First-principles data

bismuth selenide bromide (Pnma) | r2SCAN+rVV10 | energy above hull: 0.0 meV/atom | cohesive energy: 2.88 eV/atom | density: 6.84 g/cm³ | formation energy with spin-orbit coupling: -0.543 eV/atom; vs experimental value: density = 6.94 g/cm³ (298 K, X-ray)